Crystal & Space group & System & Theory & Remark & Result \\
\hline
the gas-phase dissociation GeH2MeCl⁺ → GeH2Cl⁺ + CH3 & - & - & ωB97M-V//ωB97X-D3(BJ) & not checked against measurements & dissociation energy D_0 1.11 eV \\
AuAl$_2$ (purple plague) & Fm$\bar{3}$m & F at an interstitial site (F$_{i}$), at 1 bar F$_2$, assuming no compound formation & r2SCAN+rVV10 on rescaled r2SCAN geometries & not checked against measurements; beyond the dilute limit, so only a formal value & log₁₀ solubility of F (F/host atomic ratio) at 100 °C 23.7; log₁₀ solubility of F (F/host atomic ratio) at 400 °C 11.8; log₁₀ solubility of F (F/host atomic ratio) at 800 °C 6.3 \\
TiN(111), with a full layer of O in the places of the next N, and H on one O in three versus amorphous SiO2 with 4.1 OH per nm² & - & initial uptake of isopropoxodimethylaluminium with no inhibitor, precursor at 10 Pa & transition-state theory on r2SCAN+rVV10 (no better than guessing on published processes) & this method missed its lab check on sticking probabilities; first steps on ideal surfaces, not a film's selectivity; one patch of a glass that a learned potential made; the reference surface relaxed to a lower form; the slab has a lower form; this approach missed its lab check on selectivity; uptake on SiO2 may be too high & log₁₀(r(oxidised TiN)/r(SiO$_2$)), T = 150 °C 0.0; log₁₀(r(oxidised TiN)/r(SiO$_2$)), T = 250 °C 0.0; log₁₀(r(oxidised TiN)/r(SiO$_2$)), T = 350 °C 0.0 \\
mixed H/Cl-terminated Si(110), made from the one-H-per-top-Si-atom surface by replacing 7.2 H per nm² with Cl & - & removal of one surface atom as SiCl4(g), 1.25 nm^2 surface supercell & HSE06//r2SCAN+rVV10 & not checked against measurements; an upper bound & energy cost of removal at the easiest site found, with any ligands abstracted from the surface 3.58 eV \\
gaseous [Ga(SH)3]2 & - & - & PBE0-D3(BJ) & - & shortest Ga-S bond in the coordination sphere of the central atom 2.201 angstrom; maximum Ga-S distance between the central atom and its ligands 2.409 angstrom; IAO net atomic charge on the central gallium atom 0.47 e; Q$_{Bader}$ of the central Ga 1.33 e; intramolecular distance between the two central atoms 3.176 angstrom \\
ZrN (zirconium nitride) & Fm$\bar{3}$m & vacancy-mediated migration of Ag, substitutional on the Zr site, paired with V_Zr & optB86b-vdW on r2SCAN geometries & not checked against measurements; activation energies built on it missed their lab check & migration barrier in all three dimensions 3.36 eV; highest transition-state energy among the impurity hops, referenced to the ground-state impurity–vacancy complex 0.47 eV \\
isolated F⁰–Nb⁰ atom pair & - & lowest-lying state found, measured from the free-atom dissociation limit & scalar-relativistic PBE0 & not checked against measurements & interaction potential at an internuclear distance of 1.1 Å 25.38 eV; interaction potential at an internuclear distance of 1.2 Å 13.12 eV; interaction potential at an internuclear distance of 1.3 Å 5.317 eV; interaction potential at an internuclear distance of 1.4 Å 0.467 eV; interaction potential at an internuclear distance of 1.5 Å -2.403 eV; interaction potential at an internuclear distance of 1.6 Å -4.211 eV \\
amorphous phase of InGaZnO$_4$ (270 K/ps quench) & - & Ga atom (bonded to 4 O; 3.30 Å from the defect) at an O vacancy holding two H (charge +2; as one H on metal and a hydroxyl; the missing O was bonded to 1 In, 1 Ga and 2 Zn; nearest metals Ga at 1.8 Å, In at 2.1 Å, Zn at 2.4 Å, Zn at 2.5 Å and In at 3.5 Å) & r2SCAN & not checked against measurements; a learned potential made the glass; without the cell's charged background, about 0.2 eV higher per unit of positive charge; with the core hole its sign may differ & initial-state ΔBE(Ga 1s) vs. the Ga mean in the defect-free film -0.09 eV; initial-state gallium 1s core-electron binding energy minus that of the same atom without the defect 0.08 eV \\
the gas-phase dissociation AlBr3(OMe2) → AlBr2(OMe2) + Br & - & - & B2GP-PLYP-D3(BJ)//ωB97X-D3(BJ) & not checked against measurements & ΔE$_{diss}$(0 K) 4.54 eV \\
La$_3$Ir$_2$ & R$\bar{3}$ & after r2SCAN structural relaxation & r2SCAN + Boltzmann transport with a constant relaxation time & this method missed its lab check on Hall coefficients for a constant mean free path; the structure isn't fully relaxed & weak-field ordinary Hall coefficient at 295 K with the magnetic field along the a axis -0.186 ×10⁻¹⁰ m³/C; ordinary part of the weak-field Hall coefficient at 295 K for H//c (R$_H$ < 0 if electron-like) -12.1 ×10⁻¹⁰ m³/C; ordinary R$_H$ at 295 K (low-field limit, directional average, negative if electron-like) -4.14 ×10⁻¹⁰ m³/C \\
In$_3$AlAs$_4$ & P$\bar{4}$3m & La atom occupying an Al lattice site (LaAl), chemically ordered alloy & HSE06 & - & sole stable charge state 0.00 e \\
gas-phase ion-pair formation e⁻ + MoCpCl(CO)2 → MoCpCl(CO)⁻ + CO⁺ + e⁻ & - & - & B2GP-PLYP-D3(BJ)//ωB97X-D3(BJ) & not checked against measurements; a ground state's spin is unsure & thermochemical threshold at 0 K 14.08 eV \\
isolated Al⁰–Mn⁰ atom pair & - & lowest-energy state found, classical scattering from the repulsive branch, as a function of c.m. collision energy & scalar-relativistic LDA & not checked against measurements & transport cross section at 100 eV 2.92 Å²; transport cross section at 300 eV 1.70 Å²; transport cross section at 1000 eV 0.784 Å²; transport cross section at 3000 eV 0.358 Å² \\
reaction TiF* + H* → Ti* + HF* on Al-terminated γ-TiAl(110) & - & - & optB88-vdW//rev-vdW-DF2 & the same calculation in rev-vdW-DF2 missed its lab check; the saddle is only one stage's, and another may be higher; DFT didn't follow the whole path; the top lies below the separated reactants or products & activation energy relative to the separately adsorbed reactants 2.54 eV \\
wurtzite Al$_{0.83}$Sc$_{0.17}$N containing 12.5 at.% lutetium relative to total cations & - & zero stress, one Al$_{34}$Sc$_8$Lu$_6$N$_{48}$ special quasirandom structure (SQS), single-domain & HSE06 & not checked against measurements & stress-form piezoelectric constant (e33) 2.31 C/m²; stress-form piezoelectric constant (e31) -0.73 C/m²; stress-form piezoelectric constant (e15) -0.26 C/m²; e$_{31}$,f -2.05 C/m² \\
a-HfO$_2$ functionalized with OH at 6.7 groups/nm² & - & Cl atom (bonded to Zr, and to Hf of the surface; Cl-Zr 2.57 Å, Cl-surface Hf 2.62 Å) of intact adsorbed ZrCl4, 0.84 nm⁻² coverage & HSE06 ΔSCF on r2SCAN+rVV10 geometries & its lab check passed, but had no case like this; one small patch, and a learned potential made the glass; a bond of the surface opens & Cl 2p3/2 core-electron binding energy (CEBE) from the adsorbate-free substrate's vacuum level on a scale anchored to one measured line 203.42 eV \\
interstitial C at the coincidence interface of tetragonal MoSi2(110) with bcc Ta(110) & - & 1.06 nm² of interface per solute atom, supercell with 3:7 surface cells, rotation angle 24.7°, in-plane strains in Ta of 1.4% and -3.1% & r2SCAN & this method missed its lab check; an idealized interface, with no sites tried inside the Ta; the conductor would break within itself first & Rice-Wang change in work of separation per solute atom, solute on the Ta fracture surface (negative if embrittling) -0.90 eV; change in work of separation per area for cleavage that leaves the solute on tantalum -0.14 J/m² \\
regular aluminum-oxygen bond near the interface of amorphous Al$_2$O$_3$ on amorphous InGaZnO$_4$ & - & 0.8 Å into the amorphous Al2O3 from interface 2, total charge 0, reaction: Al-O + H2 → Al-H + H-O & r2SCAN+rVV10 & one path at one site in one model; a doubtful saddle; no saddle lies above both ends; not checked against measurements & activation barrier in the forward direction 0.56 eV; reverse activation energy 0.00 eV \\
Al$_2$O$_3$ on SiO$_2$ (both amorphous) & - & Al atom (bonded to 1 H at 1.66 Å and 5 O at 1.84 to 2.23 Å; bonded to the added H; 2.0 Å into the amorphous Al2O3 from the interface) at interstitial H (charge -1; 1.5 Å into the amorphous Al2O3 from the interface) in a stack & r2SCAN ΔSCF on HSE06 geometries & atoms' shifts narrowly missed their lab check; one small model of the interface; the frozen core made Al's shifts 12% off in test molecules & Al 2p CLS vs. the same atom with the defect absent -0.91 eV \\
clean (110) surface of tungsten & - & C atom (in CH3Al; bonded to 3 H and Al) of reacted AlMe3 (split into CH3Al (on W) and 2 × CH3 (on W)), 0.88 nm⁻² coverage & RPBE ΔSCF on r2SCAN+rVV10 geometries & its lab check passed, but had no case like this; other products may be lower & C 1s core-level binding energy relative to E$_F$ (calibrated against one experimental peak) 283.53 eV \\
H–Ge(100)(2×1) with one Ge–H bond per dimer atom & - & band of the N-C stretch of CH3 bonded to N (mixed with the C-C stretch of CH3 bonded to C; skeletal bend at Hf bonded to Ge and three N; the lower in wavenumber of 2 such; 3 modes per cell) at the reacting site after the step Ge-H* + Hf(NEtMe)4 → Ge-Hf(NEtMe)3* + HNEtMe, supercell cross-section 1.3 nm² & r2SCAN+rVV10 & the product may have lower forms & intensity-weighted band center in the harmonic approximation 1017 cm⁻¹ \\
methylated amorphous SiO2 (a model of SiOCH), with 2.8 Si-CH3 and 1.4 OH per nm² & - & MoO2Cl2 adsorbed on a full inhibitor layer of bis(dimethylamino)dimethylsilane (bound by SiMe2(NMe2)2 + H* → SiC4H12N* + C2H7N; 0.7 per nm²), 1.45 nm² cell, gas at 10 Pa & transition-state theory on rev-vdW-DF2//r2SCAN+rVV10 & not checked against measurements; one patch of a glass that a learned potential made; the slab may have a lower form; with estimated vibrations & log10 of the fractional coverage of physisorbed or chemisorbed intact molecules in equilibrium with the gas at 400 °C, not counting reactions -10.1 \\
otherwise hydrogen-terminated 4H-SiC(0001) surface with steps one bilayer high & - & reaction SiCl2(g) + CH3* → CH2(SiHCl2)* (insertion in a surface bond) at a surface C atom at a step's edge, C-H at a neighbouring site, 2.62 nm² periodic surface cell & r2SCAN+rVV10 & - & zero-point vibrational energy (ZPVE) correction to the barrier height, measured from the adsorbed state -0.12 eV; ZPE contribution to the saddle-point energy relative to the separated reactants -0.10 eV; zero-point correction to E$_{ads}$ before reaction 0.03 eV; ΔZPE of reaction (separated reactants → product) -0.01 eV \\
In-Zn-O in the amorphous phase (In:Zn at. ratio 2:1) & - & O atom (bonded to 1 In and 3 Zn; 2.84 Å from the defect) at an O vacancy holding two H (charge +2; as one H on metal and a hydroxyl; the missing O was bonded to 2 In and 2 Zn; nearest metals In at 2.0 Å, Zn at 2.1 Å, In at 2.7 Å, Zn at 3.3 Å and Zn at 3.4 Å) & HSE06 on r2SCAN geometries & such values missed their lab check; a learned potential made the glass & ¹⁷O NMR quadrupolar coupling parameter C_Q -2.46 MHz \\